VZr$_2$N$_3$(10-10) (space group P-3m1), slab thickness = 5.4 Å by DFT-PBE (remark: doubtful) -> IP 2.9 eV
PtS$_2$ (space group P-3m1), 2D form, N = 4 layers by DFT (LDA) -> cleavage energy 0.3 J/m²
PdLaKO$_3$(100) (space group C2/m), slab thickness = 13.0 Å by DFT-PBE -> E$_{vac}$ − E$_{CBM}$ 2.5 eV
BiSb7S6Se6, sheet by DFT (LDA) (remark: doubtful) -> IP 5.6 eV
CaSbAsO$_6$ (space group P312), neutral Ca interstitial, 27-atom host supercell, chemical potentials taken from the elemental phases by revTPSS (remark: doubtful: it includes the strain energy of another functional's geometry) -> E$_{form}$ -0.3 eV
MoNbSe$_4$ (space group Pmma) by DFT (LDA) (remark: doubtful: it includes the strain energy of another functional's geometry) -> ΔE$_f$ -0.8 eV atom⁻¹
Ge2SbAuTe5 (space group P3m1), (11-20) surface, 8.5 Å film by DFT (LDA) -> theoretical electronic band gap 0.0 eV
SnHfO$_4$(100) (space group Cmmm), slab thickness = 10.2 Å by HSE06@PBE -> IP 8.5 eV